Calculated properties

* C6H14ClNO6 (P21): r2SCAN+rVV10 shifted to the HSE06 gap n(589 nm) at 35° from c 1.54, refractive index n$_b$ at 589 nm 1.58, n (λ = 589 nm, E at 36° to a) 1.60
* GaScAg$_2$Se$_4$ (I$\bar{4}$, no. 82): HSE06 hybrid DFT calculated band gap 2.46 eV
* Bi$_2$InNaRb$_2$ (Ibam, no. 72): r2SCAN+rVV10 d$_{NN}$(In–Bi) 3.00 Å, d$_{NN}$(Na–Bi) 3.24 Å, d$_{NN}$(Rb–Bi) 3.72 Å
* VCu3Zn2 (P4/mmm): r2SCAN meta-GGA ε′(633 nm) -7.4, imaginary permittivity ε″ at 633 nm 17